At the HSE06 on r2SCAN geometries level, a Zn atom (bonded to 4 O at 1.89 to 2.23 Å) in amorphous In-Ga-Zn oxide (In:Ga:Zn = 1:2:1) (defect-free, quenched sample 6) (remark: such values missed their lab check; a learned potential made the glass) shows a quadrupole coupling C_Q of ⁶⁷Zn of 27.8 MHz.
At the r2SCAN ΔSCF on r2SCAN+rVV10 geometries level, an N atom (bonded to 2 C and Si, and to Hf of the surface; one of 2 alike) of intact adsorbed SiH(NMe2)3 on clean monoclinic HfO2(-111) surface (at a coverage of 0.76/nm²) (remark: its lab check passed, but had no case like this) shows a core-level N 1s binding energy (from the vacuum level of the adsorbate-free surface, calibrated to one measured line) of 403.93 eV.
According to r2SCAN+rVV10//rev-vdW-DF2, the reaction CN* → C* + N* on Al/Co-terminated CoAl(110) precovered with 4.4 N per nm² (0.91 nm² cell) (remark: the same calculation in rev-vdW-DF2 missed its lab check on clean surfaces' barriers; the program warned about an electronic state; the layer rearranges into a higher form than its reference, and a lower one may exist; the surface itself rearranges; the energy of spin polarization is rev-vdW-DF2's; the slab's lower magnetic state isn't used) has a reverse activation barrier from the separately adsorbed products of 1.44 eV.
According to HSE06 on r2SCAN geometries, an O atom (bonded to 4 Zn; 3.06 Å from the defect) at an O vacancy holding one H (charge +1; as H on metal; the missing O was bonded to 4 Zn; nearest metals Zn at 1.8 Å, Zn at 1.8 Å, Zn at 2.0 Å, Zn at 2.4 Å and Zn at 3.1 Å) in amorphous In-Zn oxide (In:Zn = 1:2) (remark: such values missed their lab check; a learned potential made the glass) has a quadrupole coupling C_Q of ¹⁷O of -2.71 MHz.
According to hybrid DFT (HSE06), substitutional C on the Si site near the interface of nitrided SiO2 on 4H-SiC(11-20) (0.9 Å into the 4H-SiC from interface 1, at a site bonded to 1 C + 2 N + 1 O) (remark: one site in one model; this method missed its lab check) has an effective correlation energy U (charge +1) of 0.44 eV, an effective correlation energy U (charge 0) of 3.40 eV and an effective correlation energy U (charge -1) of 0.42 eV.
At the DFT-PBEsol level, the band of the symmetric Mo-O stretch of O bonded to Mo and W (one mode per cell) at the reacting site after the step MoO2Cl2 → MoO2Cl* + Cl* on bare m-WO3(001) (1.1 nm² supercell) (remark: such values missed their lab check in r2SCAN+rVV10; the product may have lower forms) shows a harmonic wavenumber of 923 cm-1.
At the LAK on r2SCAN geometries level, the F-43m AlP host with silicon incorporated at 3.12% of the phosphorus lattice positions (7.6×10²⁰ cm⁻³) (periodically repeated neutral impurity with -43m point symmetry, at the pure host's r2SCAN lattice constants, SOC not included) (remark: not checked against measurements; another form is close in energy, and other methods may prefer it; its carriers are neither clearly free nor bound) shows a magnetic moment per dopant of 0.98 μB, a magnetic moment on Si of 0.14 μB and a magnetic moment on Si's neighbors of 0.07 μB.
According to DFT (r2SCAN), an O atom (bonded to 1 In and 2 Zn; 3.00 Å from the defect) at an O vacancy (charge 0; the missing O was bonded to 2 In, 1 Ga and 1 Zn; nearest metals In at 1.7 Å, Zn at 1.9 Å, Ga at 2.1 Å, In at 2.7 Å and Zn at 3.7 Å) in amorphous indium gallium zinc oxide with an atomic ratio of In:Ga:Zn = 2:1:3 (remark: not checked against measurements; a learned potential made the glass; with the core hole its sign may differ) has an initial-state O 1s binding-energy shift (relative to its element's mean in the defect-free film) of -0.18 eV and an initial-state O 1s binding-energy shift (relative to the same atom without the defect) of 0.15 eV.
According to DFT (r2SCAN), an O atom (bonded to 2 Ga and 1 Zn; 3.55 Å from the defect) at interstitial H (charge +1; as a hydroxyl; nearest metals Ga at 2.4 Å, Zn at 2.6 Å, Ga at 2.7 Å, Ga at 2.9 Å and Zn at 3.0 Å) in amorphous indium gallium zinc oxide with an atomic ratio of In:Ga:Zn = 1:3:2 (remark: not checked against measurements; a learned potential made the glass; without the cell's charged background, about 0.2 eV higher per unit of positive charge; with the core hole its sign may differ) has an initial-state O 1s binding-energy shift (relative to its element's mean in the defect-free film) of 0.48 eV and an initial-state O 1s binding-energy shift (relative to the same atom without the defect) of -0.04 eV.
According to r2SCAN molecular dynamics, the recoil ejection of O from the surface of initially bare TiN(100), then modified (N replaced by 2 O: 11.2 per nm²) (kick along the outward normal to the O atom, which has 2 O-Ti bonds to the surface and lies 0.08 Å below the highest atom, 0.71 nm² cell at 0 K, one trajectory after a recoil of 11.31 eV) has a gain in potential energy (at 4.71 fs) of 1.38 eV, a gain in potential energy (at 9.97 fs) of 4.08 eV, a gain in potential energy (at 15.22 fs) of 6.14 eV, a gain in potential energy (at 22.88 fs) of 7.45 eV, a gain in potential energy (at 31.93 fs) of 8.22 eV and a gain in potential energy (at 42.42 fs) of 8.83 eV.
At the r2SCAN+rVV10 level, hydroxylated rutile SnO2(110) with 4.7 terminal OH and 4.7 bridging OH per nm², with N2O adsorbed (molecularly adsorbed at 0.78 per nm²) (remark: not checked against measurements; depends on the slab's thickness) shows an adsorption energy (negative if bound) of -0.29 eV.
According to RPBE, As substituting for Si at the coincidence interface of Si-terminated NiSi2(111) with Si-terminated 3C-SiC(111) (one solute atom per 1.13 nm², matched at 9:13 surface cells, rotated by 13.9°, SiC strained by 2.9% and 2.9%) (remark: the same calculation in r2SCAN missed its lab check; an idealized interface, with no sites tried inside the SiC; the conductor would break within itself first) has a Rice-Wang change in the work of separation per solute atom (negative if embrittling) (solute on the NiSi2 fracture surface) of -0.53 eV.
At the rev-vdW-DF2 level, the reaction Ti(N(CH3)2)3(Cp)* → Ti(N(CH3)2)3* + (Cp)* on Si-terminated C54-TiSi2(111) precovered with 2.8 (Cp) per nm² (1.82 nm² surface supercell) (remark: this method missed its lab check on clean surfaces' barriers) shows an activation barrier from the adsorbed reactant of 2.76 eV and an energy of the transition state relative to the gas-phase reactant of 2.07 eV.
According to HISS, an indium substitutional on zinc adjacent to an oxygen vacancy defect (In_Zn–Vac_O) in wurtzite OZn (space group P63mc, no. 186) (total magnetic moment 0 μB for q = +3 and 1 μB for q = +2, metastable configuration at q = +2) (remark: one charge is never the lowest (negative U); the pair isn't bound at some charges; this method missed its lab check) has a transition level above valence band (+3/+2) of 1.58 eV and a transition level below conduction band (+3/+2) of 1.88 eV.
At the DD-PBE0 on HSE06 geometries level, a carbon substitutional on oxygen adjacent to a hafnium substitutional on zirconium (C_O–Hf_Zr) in monoclinic O2Zr (defect charge +3, S = 1/2, O position (3 × Zr, d_avg = 2.09 Å), ~C1 point symmetry) shows a net spin on all the C atoms of 0.52 electrons, a net spin on all the Hf atoms of 0.05 electrons, a net spin on all the O atoms of 0.29 electrons and a net spin on all the Zr atoms of 0.14 electrons.
According to r2SCAN on HSE06 geometries, a gallium substitutional on aluminum adjacent to a zinc substitutional on aluminum (Ga_Al–Zn_Al) in alpha-Al2O3 (space group R-3c, no. 167) (charge +1, spin 1, about C1 symmetry, nucleus: O with 3 Al at 1.88 to 1.98 Å and 1 Zn at 2.04 Å, 2.63 Å from the atom with the most spin) (remark: HSE06, which gave the structure, may spread the hole too far) has a quadrupole coupling eQVzz/h of ¹⁷O of -3.76 MHz and a net spin on the atom (in its Voronoi cell) of 0.204 electrons.